DFT results

formula & case & theory & remark & electronic dielectric constant along a & high-frequency dielectric constant along b & optical dielectric constant along the c axis \\
\hline
Ruddlesden-Popper Sr5Ti4O13 with 1 Sr replaced by Pb per 2 formula units & σ = 0, SG P1, aristotype RP axes, a ≤ b & PBEsol on r²SCAN+rVV10 geometries & this method missed its lab check & 6.15 & 6.09 & 5.95 \\